Compound  Space group  Case  Theory  Theoretical electronic band gap [eV]
rhombohedral Cu2SnCl6  R-3, rhombohedral  two-dimensional crystal, 1 layer  LDA  0.96
triclinic Ba4Hg2AsP3  P1, triclinic  -  r2SCAN0  1.66
tetragonal LaNi4In6 (001)  I-42m, tetragonal  4.7 Å film  HSE06  0.00
hexagonal CsBrCl2  P63/mmc, hexagonal  -  DD-PBE0  6.28
CaMgPt2Al2  P-3m1  (10-10) surface, 7.6 Å film  r2SCAN  0.00
monoclinic Nb2TiSe6  C2/m, monoclinic  -  r2SCAN+D3(BJ)  0.00
KNa2VO4  I-42m  (100) surface, 11.5 Å film  r2SCAN  3.93
tetragonal Sc3CuAl2  P4/mmm, tetragonal  -  vdW-DF3-opt2  0.00
KTlSe3  Cmc21  -  HSE06  1.17
Cs2SnCl3Br  I4mm  (100) surface, 13.7 Å film  HISS+SOC  2.72
tetragonal ZrTiCu (100)  P4/nmm, tetragonal  6.1 Å film  HSE06  0.00
tetragonal TiCuSb (001)  I4/mmm, tetragonal  6.7 Å film  HSE06  0.00
tetragonal Ba2Se3 (110)  I41md, tetragonal  12.8 Å film  mBEEF  1.65
hexagonal MgYRh (10-10)  P-62m, hexagonal  6.3 Å film  TASK  0.00
monoclinic MnCoPt6Pd2Ni2  Pm, monoclinic  -  PBEsol+DMFT  0.00
trigonal Hg3In2GaTe3I3  P31m, trigonal  -  HSE06+D3(BJ)  1.49